Within DFT (r2SCAN), tantalum tungsten carbide (Ta3WC4) (P-1) (C2/m site ordering, fraction of unlike pairs = 42%) (remark: doubtful: it includes the strain energy of another functional's geometry) is found to have a relative energy E_rel (reference: C2/c ordering) of 0.723 meV per atom.
gold copper iodide (AuCu2I3) (P3m1) was studied in DFT (PBE), where its theoretical minimum direct band gap equals 0.566 eV.
scandium aluminum nitride (Sc5Al2N7) (R-3m) ([0001] axis strained uniaxially by +1%) was studied in DFT (PBE), where its volume equals 10.7 Å³ per atom.
tetragonal lithium indate was studied in DFT (r2SCAN) (remark: without LO-TO splitting), where its maximum zone-center phonon frequency (no LO-TO splitting) equals 562 cm^-1.